DFT results

transition-state theory on r²SCAN+rVV10 (no better than guessing on published processes) predicts that the initial uptake of (1-ethyl-1,4-cyclohexadiene)(ethylbenzene)ruthenium after the inhibitor butanal (100 Pa; a layer with a one-molecule gap in each cell wherever it stays) on bare Ru(0001) surface relative to amorphous SiO2 with 4.1 OH nm⁻² (precursor partial pressure 10 Pa) (remark: this method missed its lab check on sticking probabilities; first steps on ideal surfaces, not a film's selectivity; one patch of a glass that a learned potential made; the limits are for a further step that takes 1 s or no time; the reference surface relaxed to a lower form; the slab has a lower form; this approach missed its lab check on selectivity; uptake on Ru(0001) is rough; uptake on SiO2 is rough) has a lower bound on the orders of magnitude by which uptake is faster on Ru(0001) than on SiO2 at 150 °C of -12.0, a lower bound on the orders of magnitude by which uptake is faster on Ru(0001) than on SiO2 at 250 °C of -10.3, a lower bound on the orders of magnitude by which uptake is faster on Ru(0001) than on SiO2 at 350 °C of -8.6, an upper bound on log10 of the uptake-rate ratio, Ru(0001) to SiO2, at 150 °C of -7.7, an upper bound on log10 of the uptake-rate ratio, Ru(0001) to SiO2, at 250 °C of -3.1 and an upper bound on log10 of the uptake-rate ratio, Ru(0001) to SiO2, at 350 °C of -1.0.